Simulation summary

Compound, Space group, Case, Theory, Remark, Result, experimental value
monoclinic Ga2Se3, -, +1.5% biaxial strain in the (010) plane, DD-RSH-CAM, -, computed smallest direct gap 2.352 eV, "unstrained Ga2Se3 (β, Cc): band gap = 1.98 eV (300 K, electrical)"
MoP2, Cmc21, -0.5% uniaxial strain along [100], PET-OMat-S (machine-learned potential), -, atomic volume 15 Å³/atom, -
ilmenite-type O3SiZn, -, -2.25% uniaxial strain along [1-100], DFT-HSE06, -, computed electronic band gap 5.9 eV, -
HfPbS3Te, P3m1, -, DFT-HSE06, -, density of electronic states g(E) within roughly 0.2 eV on either side of the Fermi level 0.318 states/eV per atom, -
BaCa2Zn, P4/mmm, -, HISS+SOC, -, density of electronic states g(E) within roughly 0.2 eV on either side of the Fermi level 0.852 states/eV per atom; mean Fermi speed 3.650 10⁵ m/s, -
Ba4BrClP2, P2/m, -, PBEsol+D3, -, computed smallest direct gap 1.431 eV, -
Al4Ge3Mn4Si, I4mm, -, SevenNet-l3i5 (machine-learned potential), -, bulk modulus B 141 GPa, -
Zr6GaSi (zirconium gallium silicide), P-6m2, -, N12, -, density of electronic states g(E) within roughly 0.2 eV on either side of the Fermi level 0.657 states/eV per atom, -
YTaAl, P4/nmm, -, DFT-PBEsol, -, density of electronic states g(E) within roughly 0.2 eV on either side of the Fermi level 0.859 states/eV per atom; C11 102.2 GPa; C12 104.9 GPa; C13 57.53 GPa; C33 141.7 GPa; C44 42.72 GPa, -
double perovskite La2LiNbO6, -, +0.5% biaxial strain in the (001) plane, HISS, -, computed smallest direct gap 5.929 eV, -
Al4As3GaSb2, R3m, -, DFT-PBEsol, -, computed smallest direct gap 0.476 eV, -
delafossite CoO2Pt, -, +3% biaxial strain in the (10-10) plane, DFT-r2SCAN, without LO-TO splitting, highest Γ-point phonon frequency 660 cm-1, "unstrained CoO2Pt (delafossite, R-3m): highest zone-centre phonon = 728 cm⁻¹ (A1g, highest of Raman-active modes only, Raman scattering)"
Sc-Ti-Pd compound Sc2TiPd3, Cmmm, -, PBEsol+SOC, -, density of electronic states g(E) within roughly 0.2 eV on either side of the Fermi level 0.852 states/eV per atom, -
CdZn3O4 (cadmium zinc oxide), P-4m2, -, DFT-r2SCAN, without LO-TO splitting, highest Γ-point phonon frequency 539 cm-1, -
CoAlSi, P21/m, at 6 GPa, DFT (LDA), -, density of electronic states g(E) within roughly 0.2 eV on either side of the Fermi level 0.467 states/eV per atom, -
Nb-Os-Ni-Sn compound Nb2OsNiSn2, I-42d, -, TPSSh, -, computed smallest direct gap 0.926 eV, -